Calculated properties

r2SCAN run on Fe3Ge2 [No. 12], cobalt atom occupying an iron lattice site, 1 in 18 finished: density of states N(E) averaged over approximately EF ± 0.4 eV = 0.486 states/eV per atom, spin polarization near the Fermi level = -12.65 %, total spin magnetic moment of the cell = 39.88 μ_B, largest on-site spin moment = 2.537 μ_B
PBEsol run on lanthanum disilicate [No. 96] finished: ΔEf = -3.22 eV per atom
HSE06 run on PbCd3S4 [Pm], neutral O interstitial, 32-atom cell, from the pure elements (remark: doubtful: it includes the strain energy of another functional's geometry) finished: formation energy E_f = 0.79 eV
PBEsol run on tin arsenide, slab model of the (100) surface, about 8 Å thick, with Ga for the outermost Sn (remark: doubtful) finished: density of states N(E) averaged over approximately EF ± 0.2 eV = 0.387 states/eV per atom
r2SCAN run on TaCoSi [Pnma] finished: lattice parameter a = 6.180 Å, b-axis lattice constant = 3.630 Å, lattice parameter c = 6.972 Å
r2SCAN run on tetragonal germania, iridium atom occupying a germanium lattice site, 1 in 8 finished: theoretical largest energy gap near the Fermi level = 0.664 eV, theoretical HOMO-LUMO energy gap ΔEHL = 0.365 eV; vs lab value: undoped GeO2 (rutile, P42/mnm): optical gap 5.35 eV (direct-allowed transition)
r2SCAN run on Se3Sr8Te3 [No. 12] finished: atomic volume = 38.1 Å³ per atom
MACE-MPA-0 (machine-learned potential) run on dicalcium manganate [No. 55] (remark: without LO-TO splitting) finished: highest optical phonon frequency at Γ = 566 cm^-1
TASK run on AuCl6CuRb2 [No. 139], neutral antisite chlorine on the gold sublattice, 40-atom cell finished: total spin magnetic moment of the cell = 0.000 μ_B
HSE06 run on AgCu2MnSe4 [No. 121] finished: largest on-site spin moment = 4.064 μ_B
MS-PBEl run on Sb11Sn [No. 156], neutral native antimony interstitial, 48-atom cell, Sb-rich (remark: doubtful: it includes the strain energy of another functional's geometry) finished: formation energy E_f = 1.75 eV
HISS+SOC run on HfS6Se2Zr3 [No. 10], tellurium atom occupying a selenium lattice site, 12.5% Te finished: theoretical largest energy gap near the Fermi level = 1.211 eV, theoretical HOMO-LUMO energy gap ΔEHL = 1.211 eV
PBEsol run on MgSr4Zn3 [No. 25], neutral antisite magnesium on the strontium sublattice (next to 7 Zn), 32-atom cell, from the pure elements finished: formation energy E_f = 0.47 eV
r2SCAN+SOC run on Zr3Pt5 [P4/mmm], Na substituting for Zr (14-fold site), 1 in 12 finished: density of states N(E) averaged over approximately EF ± 0.4 eV = 0.499 states/eV per atom
MVS run on YAlGe [I4/mmm], Hf substituting for Y, 1 in 10 finished: density of states N(E) averaged over approximately EF ± 0.4 eV = 0.317 states/eV per atom
TASK run on Au2NiSc3 [No. 164], platinum atom occupying a gold lattice site (site 3 of 3), 8.33% Pt finished: density of states N(E) averaged over approximately EF ± 0.4 eV = 0.607 states/eV per atom